Li-V-Co-Al compound LiVCoAl (F-43m) by r²SCAN -> distance to the next valence band 1.32 eV
ordered Ba2Sr0.25Ca0.75WO6 (P-1) by r²SCAN -> distance to the next valence band 0.00 eV